La4SSe5 (space group Immm) was studied in GGA-PBEsol, where its electron effective mass m* equals 0.44 m_e.
A free-standing 2D crystal of ThOHCl (space group R-3m) (2-layer slab) was studied in r²SCAN (remark: doubtful), where its electron effective mass m* equals 3.27 m_e.
Within HISS+SOC, ZrGeSeTe<sub>3</sub> (space group Cmc2<sub>1</sub>) is found to have an electron effective mass m* of 0.46 m_e.
Within OFR2, Zn<sub>3</sub>Mg<sub>2</sub>S<sub>4</sub>Se (space group Cm) is found to have an electron effective mass m* of 0.20 m_e.
Within HISS+SOC, a free-standing 2D crystal of ZrTeS<sub>4</sub> (space group P2/m) (1L) (remark: doubtful) is found to have an electron effective mass m* of 0.24 m_e.
Within r²SCAN, MgLi2SiS4 (space group I-42m) is found to have an electron effective mass m* of 0.55 m_e.
Within DFT-LDA, K2HfH6 (space group P-62m) is found to have an electron effective mass m* of 1.12 m_e.
Within HSE, PbAt<sub>2</sub> (space group R-3m) is found to have an electron effective mass m* of 0.22 m_e.
Ge<sub>4</sub>Sn<sub>2</sub>SeTe<sub>5</sub> (space group Cm) was studied in HSE (remark: doubtful: the cells may differ in a second way, such as a distortion that only some of them made, so their differences needn't come from the stated change), where its electron effective mass m* equals 0.15 m_e.
Within r²SCAN, Al<sub>3</sub>Ga<sub>2</sub>SbP<sub>4</sub> (space group Cm) is found to have an electron effective mass m* of 0.35 m_e.
Within r2SCAN+rVV10, a sheet of YGaI4 (space group C2/m) (2 layers) (remark: doubtful: the result may have an error that comes from the set-up or the analysis) is found to have an electron effective mass m* of 0.69 m_e.
ZnMg<sub>2</sub>S<sub>2</sub>Se (space group Cmc2<sub>1</sub>) was studied in HISS, where its electron effective mass m* equals 0.23 m_e.
Within GGA-PBEsol, WMoO<sub>6</sub> (space group P1) (remark: doubtful) is found to have an electron effective mass m* of 0.74 m_e.
Within r²SCAN, GaNaK<sub>2</sub>H<sub>6</sub> (space group Fm-3m) is found to have an electron effective mass m* of 0.36 m_e.
Pb6STeSe4 (space group Cm) was studied in r²SCAN (remark: doubtful), where its electron effective mass m* equals 0.16 m_e.
CsRbK2Pt2Te4 (space group C2) was studied in DFT-LDA (remark: doubtful), where its electron effective mass m* equals 0.42 m_e.
Ga<sub>4</sub>In<sub>3</sub>P<sub>2</sub>As<sub>5</sub> (space group Cm) was studied in GGA-PBEsol (remark: doubtful: the gap is so narrow that the bands may be inverted), where its electron effective mass m* equals 0.02 m_e.
Cd<sub>2</sub>Mg<sub>2</sub>S<sub>3</sub>Se (space group Amm2) was studied in GGA-PBEsol, where its electron effective mass m* equals 0.18 m_e.
CuSbSF<sub>2</sub> (space group Cmcm) was studied in GGA-PBEsol, where its electron effective mass m* equals 0.47 m_e.
Within DFT-LDA, Pb<sub>2</sub>GeBr<sub>6</sub> (space group P-31m) is found to have an electron effective mass m* of 0.36 m_e.
Within rVV10, Sn<sub>3</sub>Zr<sub>2</sub>Se<sub>10</sub> (space group C2/m) (remark: doubtful: the gap is so narrow that the bands may be inverted) is found to have an electron effective mass m* of 0.89 m_e.
YInGa2Al2N6 (space group C2) was studied in GGA-PBEsol, where its electron effective mass m* equals 0.22 m_e.
Within TPSS, KCs<sub>5</sub>S<sub>6</sub> (space group Amm2) is found to have an electron effective mass m* of 0.60 m_e.
Sn<sub>2</sub>SSe<sub>3</sub> (space group Cm) was studied in DFT-LDA (remark: doubtful), where its electron effective mass m* equals 0.57 m_e.